DFT results

## La$_{3}$AlC$_{3}$ (lanthanum aluminum carbide) [Pmma]
r2SCAN+D4 results
bulk modulus B: 65 GPa

## disodium cyanamide [C2/m]
r2SCAN+rVV10 results
bulk modulus B: 50 GPa

## HfV$_{3}$O$_{9}$ (hafnium vanadium oxide) [P2$_{1}$/c]
r2SCAN+U results
bulk modulus B: 62 GPa

## BiRhTe (bismuth rhodium telluride) [P2$_{1}$3]
r2SCAN+rVV10 results
bulk modulus B: 108 GPa

## Cd$_{2}$Sn$_{2}$As$_{3}$N [C2]
r2SCAN+rVV10 results
bulk modulus B: 69 GPa

## Zr$_{3}$AlC (zirconium aluminum carbide) [Cmcm]
r2SCAN results
bulk modulus B: 134 GPa

## Cs2SiSe4 [C2/m]
r2SCAN+rVV10 results
bulk modulus B: 17 GPa

## Ba$_{2}$AlGe$_{2}$ (barium aluminum germanide) [Ibam]
r2SCAN results
bulk modulus B: 34 GPa